DFT results

With DFT (r2SCAN), we obtain for TaCoNi14 (space group #38) a states at the Fermi level per eV per atom of its element (Ta 5d) of 0.48, a states at the Fermi level per eV per atom of its element (Co 3d) of 0.99 and a states at the Fermi level per eV per atom of its element (Ni 3d) of 1.12.
With DFT (r2SCAN), we obtain for Sc3Zn4Ge2 (space group P-62m) a states at the Fermi level per eV per atom of its element (Sc 3d) of 0.81, a states at the Fermi level per eV per atom of its element (Zn 3d) of 0.011, a states at the Fermi level per eV per atom of its element (Ge 4s) of 0.010 and a states at the Fermi level per eV per atom of its element (Ge 4p) of 0.13.